First-principles data

Q: What does r2SCAN+rVV10//rev-vdW-DF2 give for chain-C6(ad) → CCCCC(ad) + C(ad) on molybdenum (110) (chain-C6: a chain of bare carbon atoms) (remark: the same calculation in rev-vdW-DF2 missed its lab check)?
A: The activation barrier relative to the adsorbed reactant is 1.62 eV.

Task: estimate the RPBE//rev-vdW-DF2 result for the surface reaction HCOOH_ads → CHOH_ads + O_ads on single-crystal Cu(111) (remark: the reactant is unbound in this method, so this means little).
Answer: activation barrier relative to the adsorbed reactant 2.22 eV

Task: estimate the r2SCAN+rVV10//rev-vdW-DF2 result for the reaction AlH(Cp)* → AlH* + (Cp)* on Al/Ir-terminated IrAl(110) (remark: the same calculation in rev-vdW-DF2 missed its lab check; only an estimate, as no saddle converged).
Answer: activation barrier relative to the adsorbed reactant 0.89 eV

Task: estimate the r2SCAN+rVV10//rev-vdW-DF2 result for the reaction Zr(CH3)(Cp)* → Zr(CH3)* + (Cp)* on Si-terminated ZrSi2(021) (axes c < a < b) (remark: the same calculation in rev-vdW-DF2 missed its lab check).
Answer: activation barrier relative to the adsorbed reactant 2.28 eV

Q: What does rev-vdW-DF2 give for SiH2Cl2(ads) → SiH2Cl(ads) + Cl(ads) on HfSi(210) (Si termination, b < c < a setting) (remark: this method missed its lab check; it probably has a faster way to split)?
A: The activation barrier relative to the adsorbed reactant is 0.19 eV and the transition-state energy referenced to the vapor-phase reactant is -1.55 eV.

Q: What does rev-vdW-DF2 give for the reaction RhO(MeCp)* → Rh(MeCp)* + O* on Rh(111) (remark: this method missed its lab check)?
A: The activation barrier relative to the adsorbed reactant is 0.16 eV.

Q: What does rev-vdW-DF2 give for bond scission in SiCl3N(C(CH3)(NCH(CH3)2))(CH(CH3)2)* giving iPr-amd* + SiCl3* on CoSi(100) with mixed Co/Si termination (iPr-amd: N,N'-diisopropylacetamidinate) (remark: this method missed its lab check; a lower, chelated state may have been missed; only an estimate, as no saddle converged; further bonds break past the saddle)?
A: The activation barrier relative to the adsorbed reactant is 0.66 eV.

Task: estimate the optB88-vdW//rev-vdW-DF2 result for the rearrangement of adsorbed Ta(NH)Br3 to adsorbed Ta(HBr)NBr2 on the N-terminated (10-11) surface of ε-TaN (remark: the same calculation in rev-vdW-DF2 missed its lab check; only an estimate, as no saddle converged).
Answer: activation barrier relative to the adsorbed reactant 2.19 eV

Task: estimate the r2SCAN+rVV10//rev-vdW-DF2 result for cyclo[CH(O)CH2CH2CHCHCH]* → chd* + O* on W(110) (chd: 1,3-cyclohexadiene) (remark: the same calculation in rev-vdW-DF2 missed its lab check).
Answer: activation barrier relative to the adsorbed reactant 0.31 eV

Task: estimate the optB88-vdW//rev-vdW-DF2 result for the reaction cyclo[CCHCHCHCH]* → CHCHCHCCH* on Si-terminated MnP-type RhSi(011) (axes b < a < c) (remark: the same calculation in rev-vdW-DF2 missed its lab check).
Answer: activation barrier relative to the adsorbed reactant 1.42 eV

Q: What does RPBE//rev-vdW-DF2 give for the reaction cyclo[C(CH2CH3)CH2CH2CHCH]* → EtCpH* + H* on Ni/Si-terminated NiSi(111) (EtCpH: 1-ethylcyclopentadiene)?
A: The activation barrier relative to the adsorbed reactant is 1.41 eV.

Q: What does RPBE//rev-vdW-DF2 give for the elementary step cyclo[CH2CH2CH2CHCH]* → cyclo[CH2CH2CHCHCH]* + H* on the Al/Rh-terminated RhAl(110) surface?
A: The activation barrier relative to the adsorbed reactant is 0.91 eV and the transition-state energy referenced to the vapor-phase reactant is 0.84 eV.

Task: estimate the r2SCAN+rVV10//rev-vdW-DF2 result for the reaction Ni(acac)* → Ni* + acac* on Ni(111) (acac: acetylacetonate) (remark: the same calculation in rev-vdW-DF2 missed its lab check).
Answer: activation barrier relative to the adsorbed reactant 0.67 eV

Q: What does optB88-vdW//rev-vdW-DF2 give for the reaction Ta((CH3)3CN)(N(CH3)2)3* → Ta((CH3)3CN)(CH3NCH2)(N(CH3)2)2* + H* on Al-terminated Al3Ta(110) precovered with 15.1 H per nm² (A = 1.86 nm²) (remark: the same calculation in rev-vdW-DF2 missed its lab check on clean surfaces' barriers)?
A: The activation barrier relative to the adsorbed reactant is 1.74 eV and the transition-state energy referenced to the vapor-phase reactant is 0.39 eV.

Q: What does RPBE//rev-vdW-DF2 give for the reaction Ir(MeCp)(chd)* → Ir(cyclo[CH2CHCHCHCHCH])(MeCp)* + H* on Ir(111) precovered with 7.4 O per nm² (1.61 nm² cell, chd: 1,3-cyclohexadiene) (remark: an adsorbed state may be short-lived; the reactant is unbound in this method, so this means little)?
A: The activation barrier relative to the adsorbed reactant is 0.10 eV.

Q: What does rev-vdW-DF2 give for the reaction SiH2N(CH3)2* → N(CH3)2* + SiH2* on Si-terminated PtSi(011) (axes b < a < c) (remark: this method missed its lab check)?
A: The activation barrier relative to the adsorbed reactant is 0.54 eV.

Task: estimate the r2SCAN+rVV10//rev-vdW-DF2 result for NHNH_ad → 2 NH_ad on Ru(10-15) (remark: the same calculation in rev-vdW-DF2 missed its lab check).
Answer: activation barrier relative to the adsorbed reactant 0.74 eV and transition-state energy referenced to the vapor-phase reactant -2.75 eV

Task: estimate the optB88-vdW//rev-vdW-DF2 result for the reaction Ti(N(CH3)2)2NCl* → Ti(N(CH3)2)2N* + Cl* on N/Ti-terminated TiN(100) (remark: the same calculation in rev-vdW-DF2 missed its lab check).
Answer: activation barrier relative to the adsorbed reactant 0.85 eV

Task: estimate the r2SCAN+rVV10//rev-vdW-DF2 result for the reaction COOH* → CO* + OH* on Al-terminated RuAl(100) (remark: the same calculation in rev-vdW-DF2 missed its lab check).
Answer: activation barrier relative to the adsorbed reactant 0.57 eV

Task: estimate the RPBE//rev-vdW-DF2 result for the reaction Mo(N(CH3)2)3N* → Mo(N(CH3)2)2N* + N(CH3)2* on Mo/N-terminated β-Mo2N(001).
Answer: activation barrier relative to the adsorbed reactant 0.57 eV

Q: What does RPBE//rev-vdW-DF2 give for the reaction SiH2I* → SiHI* + H* on Si-terminated TiSi(210) (axes b < c < a)?
A: The activation barrier relative to the adsorbed reactant is 0.38 eV.

Q: What does r2SCAN+rVV10//rev-vdW-DF2 give for I transfer from adsorbed SiF2I to the Si/Ti-terminated C54-TiSi2(131) surface (unit cell with a < b < c) to give SiF2* and I* (remark: the same calculation in rev-vdW-DF2 missed its lab check)?
A: The activation barrier relative to the adsorbed reactant is 0.05 eV.

Q: What does RPBE//rev-vdW-DF2 give for the surface reaction HCOOH_ads → COOH_ads + H_ads on single-crystal Co(0001) (remark: the barrier may be far too high, as the path may not begin at the reactant's lowest pose)?
A: The activation barrier relative to the adsorbed reactant is 0.71 eV and the transition-state energy referenced to the vapor-phase reactant is 0.67 eV.

Q: What does rev-vdW-DF2 give for the reaction SiI* → I* + Si* on Ru/Si-terminated CsCl-type RuSi(110) (remark: this method missed its lab check)?
A: The activation barrier relative to the adsorbed reactant is 0.30 eV.

Task: estimate the r2SCAN+rVV10//rev-vdW-DF2 result for the IrSi(011) surface reaction cyclo[C(CH2CH3)(SiH3)CHCHCHCH]* → cyclo[C(CH2CH3)(SiH2)CHCHCHCH]* + H* (silicon termination, unit cell with b < a < c) (remark: the same calculation in rev-vdW-DF2 missed its lab check; a much lower path may exist; it probably has a faster way to split; only an estimate, as no saddle converged).
Answer: activation barrier relative to the adsorbed reactant 1.34 eV and transition-state energy referenced to the vapor-phase reactant -0.77 eV

Q: What does rev-vdW-DF2 give for the reaction SiCH3* → CH3* + Si* on Si-terminated NiSi2(111) (remark: this method missed its lab check)?
A: The activation barrier relative to the adsorbed reactant is 0.99 eV.

Task: estimate the RPBE//rev-vdW-DF2 result for the reaction Ti(CH3NCH2)(N(CH3)2)3* → Ti(N(CH3)2)3* + CH3NCH2* on Al-terminated Al3Ti(110) (remark: the barrier may be too low, as DFT didn't follow the whole path).
Answer: activation barrier relative to the adsorbed reactant 0.83 eV

Task: estimate the r2SCAN+rVV10//rev-vdW-DF2 result for CH3NH(a) → CH2NH(a) + H(a) on CoAl(110)-Al/Co (remark: the same calculation in rev-vdW-DF2 missed its lab check; the slab's lower magnetic state isn't used).
Answer: activation barrier relative to the adsorbed reactant 0.40 eV

Task: estimate the optB88-vdW//rev-vdW-DF2 result for cleavage of bromine from surface-bound SiBr2I, with SiBrI and Br both staying adsorbed, on TaSi2(10-12) terminated by silicon (remark: the same calculation in rev-vdW-DF2 missed its lab check).
Answer: activation barrier relative to the adsorbed reactant 0.27 eV

Q: What does RPBE//rev-vdW-DF2 give for the reaction CCCCC* → CCCC* + C* on Si-terminated CoSi2(111) (remark: the surface itself rearranges; the barrier may be far too high, as the path may not begin at the reactant's lowest pose)?
A: The activation barrier relative to the adsorbed reactant is 1.66 eV.

Task: estimate the optB88-vdW//rev-vdW-DF2 result for the reaction CHOH* → HCO* + H* on Al/Ni-terminated NiAl(110) (remark: the same calculation in rev-vdW-DF2 missed its lab check).
Answer: activation barrier relative to the adsorbed reactant 0.63 eV

Q: What does r2SCAN+rVV10//rev-vdW-DF2 give for N2H4* → 2 NH2* on Hf/N-terminated HfN(100) (remark: the same calculation in rev-vdW-DF2 missed its lab check; the program warned about an electronic state)?
A: The activation barrier relative to the adsorbed reactant is 0.28 eV and the transition-state energy referenced to the vapor-phase reactant is -1.32 eV.